With r2SCAN, we obtain for Nb6Mo5Pt (space group #71) an occupation n_4d per Nb atom of 4.1, an occupied Nb 4d band centre relative to E_F of -2.40 eV, an occupation n_4d per Mo atom of 5.3, an occupied Mo 4d band centre relative to E_F of -2.17 eV, an occupation n_5d per Pt atom of 8.7 and an occupied Pt 5d band centre relative to E_F of -4.49 eV.
Calculations on C7H17EuO11 (space group #2) with r2SCAN+rVV10 yield an occupation n_5d per Eu atom of 1.2, a barycentre of the filled part of the Eu 5d band referenced to the valence band edge E_v of -3.84 eV, an occupation n_4f per Eu atom of 6.2, a barycentre of the filled part of the Eu 4f band referenced to the valence band edge E_v of -0.73 eV, an occupation n_1s per H atom of 0.5 and a barycentre of the filled part of the H 1s band referenced to the valence band edge E_v of -5.37 eV.
Calculations on Sr2Rh4AuSb3 (space group #115) with r2SCAN yield an occupation n_5p per Sb atom of 3.6 and an occupied Sb 5p band centre relative to E_F of -3.72 eV.
Calculations on Sr2Pt4Zn3Sn (space group P-4m2) with r2SCAN yield an occupation n_5p per Sn atom of 3.0 and an occupied Sn 5p band centre relative to E_F of -3.62 eV.
Calculations on CoC2O4·4H2O (space group #2) with r2SCAN+U+rVV10 yield an occupation n_2p per O atom of 4.9 and a barycentre of the filled part of the O 2p band referenced to the valence band edge E_v of -4.15 eV.
With r2SCAN, we obtain for Ba8Ag2Ge (space group #8) an occupation n_5p per Ba atom of 6.0, an occupied Ba 5p band centre relative to E_F of -14.59 eV, an occupation n_4d per Ag atom of 9.9, an occupied Ag 4d band centre relative to E_F of -4.86 eV, an occupation n_4s per Ge atom of 1.8 and an occupied Ge 4s band centre relative to E_F of -7.41 eV.
Calculations on Ba3Al2SnGe (space group #44) with r2SCAN yield an occupation n_5p per Ba atom of 6.0, an occupied Ba 5p band centre relative to E_F of -14.07 eV, an occupation n_3p per Al atom of 2.5, an occupied Al 3p band centre relative to E_F of -2.38 eV, an occupation n_5s per Sn atom of 1.5 and an occupied Sn 5s band centre relative to E_F of -7.23 eV.
With r2SCAN, we obtain for Fe3Ni3Si2 (space group #47) an occupation n_3d per Fe atom of 6.8, an occupied Fe 3d band centre relative to E_F of -3.01 eV, an occupation n_3d per Ni atom of 8.9, an occupied Ni 3d band centre relative to E_F of -2.45 eV, an occupation n_3p per Si atom of 3.1 and an occupied Si 3p band centre relative to E_F of -5.00 eV.